Task: estimate the DFT (r2SCAN) result for tetragonal TaTi2Mo3 (P4/mmm, no. 123).
Answer: volumetric mass density 9.732 g/cm^3, ⟨d_NN⟩ 2.748 Å, a 3.187 Å, c lattice constant 9.482 Å and ⟨d⟩ from the Ti site to its 8 NNs 2.747 Å

Task: estimate the hybrid DFT (HSE06) result for tetragonal Zn4SnSiO8 (I-4, no. 82).
Answer: volumetric mass density 5.100 g/cm^3, ⟨d_NN⟩ 1.833 Å, a 7.174 Å, c lattice constant 6.785 Å, mean interatomic distance between silicon and its 4 nearest neighbouring atoms 1.652 Å and mean interatomic distance between tin and its 4 nearest neighbouring atoms 1.930 Å

Task: estimate the DFT (r2SCAN) result for tetragonal Ta2MoGa (P4/mmm, no. 123).
Answer: volumetric mass density 13.26 g/cm^3, ⟨d_NN⟩ 2.786 Å, a 3.340 Å, c lattice constant 5.923 Å and ⟨d⟩ from the Ga site to its 14 NNs 2.972 Å

Task: estimate the DFT (r2SCAN) result for hexagonal Be5Ti (P6/mmm, no. 191).
Answer: volumetric mass density 2.735 g/cm^3, ⟨d_NN⟩ 2.188 Å, a 4.372 Å, c lattice constant 3.409 Å and ⟨d⟩ from the Ti site to its 18 NNs 2.689 Å

Q: What does DFT (r2SCAN) give for luzonite-type In3GaAs4 (P-43m)?
A: The volumetric mass density is 5.492 g/cm^3, the ⟨d_NN⟩ is 2.544 Å, the a is 5.998 Å and the ⟨d⟩ from the As site to its 4 NNs is 2.599 Å.

Task: estimate the DFT (r2SCAN) result for cubic ordered Ga0.875Al0.125 (Fm-3m, no. 225).
Answer: volumetric mass density 6.089 g/cm^3, ⟨d_NN⟩ 2.917 Å, a 8.252 Å and ⟨d⟩ from the Ga site to its 12 NNs 2.917 Å

Q: What does DFT-PBEsol give for monoclinic Lu2InSn3O6 (C2/m, no. 12)?
A: The volumetric mass density is 7.818 g/cm^3, the ⟨d_NN⟩ is 2.227 Å, the a is 5.757 Å, the b-axis lattice constant is 9.966 Å, the c lattice constant is 7.055 Å and the cell angle beta (conventional cell) is 105.8 °.

Q: What does r2SCAN+rVV10 give for rhombohedral SnIn2S2Te2 (R3m, no. 160)?
A: The volumetric mass density is 5.877 g/cm^3, the ⟨d_NN⟩ is 2.792 Å, the a is 4.059 Å, the c lattice constant is 39.66 Å and the ⟨d⟩ from the In site to its 6 NNs is 2.807 Å.

Q: What does DFT (r2SCAN) give for trigonal NaGaTe2 (P-3m1, no. 164)?
A: The volumetric mass density is 5.249 g/cm^3, the ⟨d_NN⟩ is 2.944 Å, the a is 4.117 Å, the c lattice constant is 7.498 Å and the ⟨d⟩ from the Ga site to its 6 NNs is 2.851 Å.

Q: What does DFT (r2SCAN) give for orthorhombic Ba2Se2S (Cmc21, no. 36)?
A: The volumetric mass density is 4.811 g/cm^3, the ⟨d_NN⟩ is 2.816 Å, the a is 8.430 Å, the b-axis lattice constant is 9.101 Å, the c lattice constant is 8.361 Å and the avg. NN distance (Se) is 2.793 Å.

Task: estimate the DFT-PBEsol result for BaSrFe2N6 (Fm-3m).
Answer: volumetric mass density 6.204 g/cm^3, ⟨d_NN⟩ 2.075 Å, a 7.665 Å and ⟨d⟩ from the N site to its 2 NNs 1.916 Å

Task: estimate the DFT-PBEsol result for La2CoRh2Ni (C2/m).
Answer: volumetric mass density 9.909 g/cm^3, ⟨d_NN⟩ 2.708 Å, a 8.862 Å, b-axis lattice constant 5.417 Å, c lattice constant 5.105 Å and cell angle beta (conventional cell) 124.7 °

Task: estimate the r2SCAN+rVV10 result for hexagonal SiTe (P63/mmc, no. 194).
Answer: volumetric mass density 5.246 g/cm^3, ⟨d_NN⟩ 2.917 Å, a 3.973 Å, c lattice constant 7.209 Å and closest interatomic contact involving silicon 2.917 Å

Task: estimate the DFT-PBEsol result for orthorhombic MoNi (Pmma, no. 51).
Answer: volumetric mass density 10.11 g/cm^3, ⟨d_NN⟩ 2.573 Å, a 4.234 Å, b-axis lattice constant 2.595 Å, c lattice constant 4.622 Å and ⟨d⟩ from the Ni site to its 12 NNs 2.611 Å

Task: estimate the DFT (r2SCAN) result for trigonal In2GaN3 (P3m1, no. 156).
Answer: volumetric mass density 6.663 g/cm^3, ⟨d_NN⟩ 2.047 Å, a 3.415 Å, c lattice constant 8.422 Å and ⟨d⟩ from the N site to its 4 NNs 2.098 Å

Task: estimate the DFT-PBEsol result for monoclinic SiN3Cl (P21/m, no. 11).
Answer: volumetric mass density 1.845 g/cm^3, ⟨d_NN⟩ 1.534 Å, a 5.671 Å, b-axis lattice constant 3.176 Å, c lattice constant 10.64 Å and cell angle beta (conventional cell) 97.42 °

Task: estimate the DFT (r2SCAN) result for tetragonal MoVIr2 (P4/mmm, no. 123).
Answer: volumetric mass density 15.54 g/cm^3, ⟨d_NN⟩ 2.680 Å, a 2.741 Å, c lattice constant 7.558 Å and ⟨d⟩ from the Mo site to its 12 NNs 2.750 Å

Q: What does DFT (r2SCAN) give for InAl3N4 (Amm2)?
A: The volumetric mass density is 4.495 g/cm^3, the ⟨d_NN⟩ is 1.917 Å, the a is 3.193 Å, the b-axis lattice constant is 6.420 Å, the c lattice constant is 9.076 Å and the ⟨d⟩ from the N site to its 4 NNs is 1.965 Å.

Q: What does DFT (r2SCAN) give for trigonal SrAg2Se2 (P-3m1, no. 164)?
A: The volumetric mass density is 6.166 g/cm^3, the ⟨d_NN⟩ is 2.817 Å, the a is 4.441 Å, the c lattice constant is 7.273 Å and the ⟨d⟩ from the Se site to its 7 NNs is 2.907 Å.

Task: estimate the DFT (r2SCAN) result for orthorhombic Ca2AgAu5Ga4 (Immm, no. 71).
Answer: volumetric mass density 10.34 g/cm^3, ⟨d_NN⟩ 2.761 Å, a 5.331 Å, b-axis lattice constant 8.918 Å, c lattice constant 9.810 Å and mean interatomic distance between silver and its 8 nearest neighbouring atoms 2.809 Å

Q: What does DFT (r2SCAN) give for monoclinic Sr6CuN (C2/m, no. 12)?
A: The volumetric mass density is 3.182 g/cm^3, the ⟨d_NN⟩ is 2.700 Å, the a is 7.297 Å, the b-axis lattice constant is 12.64 Å, the c lattice constant is 7.139 Å and the cell angle beta (conventional cell) is 106.9 °.

Task: estimate the DFT-PBEsol result for HgCN2 (I-42d).
Answer: volumetric mass density 6.230 g/cm^3, ⟨d_NN⟩ 1.431 Å, a 9.351 Å and c lattice constant 5.867 Å

Q: What does DFT (r2SCAN) give for orthorhombic Ga2AlPSb2 (Imm2, no. 44)?
A: The volumetric mass density is 4.710 g/cm^3, the ⟨d_NN⟩ is 2.532 Å, the a is 4.183 Å, the b-axis lattice constant is 4.192 Å, the c lattice constant is 17.73 Å and the ⟨d⟩ from the Sb site to its 4 NNs is 2.623 Å.

Task: estimate the DFT (r2SCAN) result for tetragonal AgHg2InSe4 (I-42m, no. 121).
Answer: volumetric mass density 6.771 g/cm^3, ⟨d_NN⟩ 2.633 Å, a 6.165 Å, c lattice constant 12.13 Å and ⟨d⟩ from the Hg site to its 4 NNs 2.681 Å